First-principles data

CdCl2-type magnesium chloride by r²SCAN+rVV10 → rms thermal displacement of Mg atoms parallel to c at 298 K 0.152 Å, Mg RMS displacement ⊥ c at 298 K 0.107 Å, rms thermal displacement of Cl atoms parallel to c at 298 K 0.131 Å, Cl RMS displacement ⊥ c at 298 K 0.115 Å
Ga2Al2GeO8 (C2/m) by r²SCAN → RMS atomic displacement (Ga, a axis, 298 K) 0.060 Å, r.m.s. amplitude of vibration of gallium parallel to the b axis at 298 K 0.056 Å, rms thermal displacement of Ga atoms parallel to c at 298 K 0.059 Å, RMS atomic displacement (Al, a axis, 298 K) 0.060 Å, r.m.s. amplitude of vibration of aluminum parallel to the b axis at 298 K 0.055 Å, rms thermal displacement of Al atoms parallel to c at 298 K 0.060 Å
Ca2BiO2(AsO4) (Cmc21) by r²SCAN → RMS atomic displacement (As, a axis, 298 K) 0.089 Å, r.m.s. amplitude of vibration of arsenic parallel to the b axis at 298 K 0.082 Å, rms thermal displacement of As atoms parallel to c at 298 K 0.072 Å, RMS atomic displacement (O, a axis, 298 K) 0.108 Å, r.m.s. amplitude of vibration of oxygen parallel to the b axis at 298 K 0.112 Å, rms thermal displacement of O atoms parallel to c at 298 K 0.096 Å
SnPtY (#189) by r²SCAN → rms thermal displacement of Y atoms parallel to c at 298 K 0.080 Å, Y RMS displacement ⊥ c at 298 K 0.079 Å, rms thermal displacement of Pt atoms parallel to c at 298 K 0.087 Å, Pt RMS displacement ⊥ c at 298 K 0.077 Å, rms thermal displacement of Sn atoms parallel to c at 298 K 0.075 Å, Sn RMS displacement ⊥ c at 298 K 0.073 Å
CrFeCoO4 (#74) by r²SCAN+U → RMS atomic displacement (Cr, a axis, 298 K) 0.059 Å, r.m.s. amplitude of vibration of chromium parallel to the b axis at 298 K 0.055 Å, rms thermal displacement of Cr atoms parallel to c at 298 K 0.058 Å, RMS atomic displacement (O, a axis, 298 K) 0.071 Å, r.m.s. amplitude of vibration of oxygen parallel to the b axis at 298 K 0.069 Å, rms thermal displacement of O atoms parallel to c at 298 K 0.071 Å
Ca2LaRuO6 (P-1) by r²SCAN → RMS atomic displacement (Ca, a axis, 298 K) 0.086 Å, r.m.s. amplitude of vibration of calcium parallel to the b axis at 298 K 0.080 Å, rms thermal displacement of Ca atoms parallel to c at 298 K 0.102 Å, RMS atomic displacement (La, a axis, 298 K) 0.079 Å, r.m.s. amplitude of vibration of lanthanum parallel to the b axis at 298 K 0.075 Å, rms thermal displacement of La atoms parallel to c at 298 K 0.072 Å
GdVO3 (Pnma) by r²SCAN+U → RMS atomic displacement (Gd, a axis, 298 K) 0.063 Å, r.m.s. amplitude of vibration of gadolinium parallel to the b axis at 298 K 0.068 Å, rms thermal displacement of Gd atoms parallel to c at 298 K 0.067 Å, RMS atomic displacement (V, a axis, 298 K) 0.057 Å, r.m.s. amplitude of vibration of vanadium parallel to the b axis at 298 K 0.056 Å, rms thermal displacement of V atoms parallel to c at 298 K 0.058 Å
Sc2MnTeO8 (#65) by r²SCAN+U → RMS atomic displacement (Te, a axis, 298 K) 0.050 Å, r.m.s. amplitude of vibration of tellurium parallel to the b axis at 298 K 0.056 Å, rms thermal displacement of Te atoms parallel to c at 298 K 0.046 Å, RMS atomic displacement (O, a axis, 298 K) 0.075 Å, r.m.s. amplitude of vibration of oxygen parallel to the b axis at 298 K 0.081 Å, rms thermal displacement of O atoms parallel to c at 298 K 0.065 Å